Computed values

* Mg₃Ga₂O₆ (R3m), -1.6% biaxial strain in the (0001) plane: r²SCAN (remark: without LO-TO splitting) highest zone-center phonon 715 cm-1
* K2Sn2Se5S (P1): r²SCAN (remark: without LO-TO splitting) highest zone-center phonon 347 cm-1
* FeIn₂ (Fmmm): SevenNet-l3i5 (machine-learned potential) (remark: not the ground state) shear modulus (Hill average) 21.67 GPa, Young's modulus (Hill average) 58.66 GPa, highest zone-centre vibration of the computed cell 197.2 cm⁻¹, Poisson's ratio (Hill average) 0.354, longitudinal speed of sound in a polycrystal 3.443 km/s, transverse speed of sound in a polycrystal 1.637 km/s
* MnIr₂ (Cmmm), +2.4% uniaxial strain along [010]: r²SCAN lowest optical phonon at the zone centre (negative if imaginary) 97.64 cm⁻¹
* Fe₈Co₃Ni (C2/m): r²SCAN formation energy -0.14 eV/atom
* Be₂Zn₃S₄Se (I-4m2): PBEsol birefringence (extraordinary less ordinary index) 0.017
* ordered AgGaS₀.₅Te₁.₅ (C2): WC formation energy -0.25 eV/atom
* ordered GaAs₀.₅Sb₀.₅ (Cm): PET-OMat-S (machine-learned potential) lowest optical phonon at the zone centre (negative if imaginary) 45.47 cm⁻¹
* Ti₃CO₈ (P1): PBEsol static dielectric constant 6.4
* Zn₅Ge (C2/m), on the lattice of Pd5Ge: PBEsol density of states within about 0.2 eV of the Fermi level 0.315 states/eV per atom
* In₄Al₃P₆Bi (Cm): r2SCAN+D3(BJ)-ATM (remark: doubtful) hole mass (harmonic mean over directions) 0.230 m_e
* MgGaInSe₂Te₂ (C2): PBEsol (remark: doubtful) mean electronic relative permittivity 8.480, long-wavelength refractive index (mean over directions) 2.912
* CdLu₂SiO₆ (R-3): SevenNet-l3i5 (machine-learned potential) elastic constant C44 44.48 GPa, Poisson's ratio (Hill average) 0.315, longitudinal speed of sound in a polycrystal 5.029 km/s, transverse speed of sound in a polycrystal 2.615 km/s, elastic Debye temperature 381.7 K
* GeTiO₄ (Pmmm): PBEsol volume 9.9 Å³/atom
* Al₃PAsSb (C222₁): PET-OMAD-S (machine-learned potential) (remark: without LO-TO splitting) highest zone-center phonon 411 cm-1
* Mg₂PtAg (Fm-3m): PBEsol elastic constant C44 67.42 GPa, Poisson's ratio (Hill average) 0.347, longitudinal speed of sound in a polycrystal 4.067 km/s, transverse speed of sound in a polycrystal 1.970 km/s, elastic Debye temperature 259.6 K
* Pd₃S₂ (R32): PBEsol volume 16.6 Å³/atom
* BaMg2SeS2 (Immm), +3% uniaxial strain along [001]: PBEsol (remark: without LO-TO splitting) highest zone-center phonon 296 cm-1
* ordered AlP₀.₂₅As₀.₅Sb₀.₂₅ (P-42m), +1.2% uniaxial strain along [110]: r²SCAN (remark: without LO-TO splitting) highest zone-center phonon 399 cm-1
* CoNi₃In₄ (Im-3m): PBEsol volume 14.9 Å³/atom
* TiNb3C2N2 (P4/mmm): rev-vdW-DF2 density of states within about 0.2 eV of the Fermi level 0.389 states/eV per atom
* BeCd3TeSe3 (R3m): WC (remark: doubtful: it includes the strain energy of another functional's geometry) energy of mixing from BeCd3Se4 and BeCd3Te4 in the P-43m structure 14.62 meV/atom
* In₆AlAs₇ (R3m): r²SCAN lowest optical phonon at the zone centre (negative if imaginary) 26.53 cm⁻¹, mean lattice thermal conductivity at 300 K 17.64 W/(m K), lattice thermal conductivity across the c axis at 300 K 19.26 W/(m K), lattice thermal conductivity along the c axis at 300 K 14.39 W/(m K), mean lattice thermal conductivity at 300 K with a single isotope of each element 17.67 W/(m K)
* TaZnGe₂ (P4/mmm): r²SCAN formation energy 0.19 eV/atom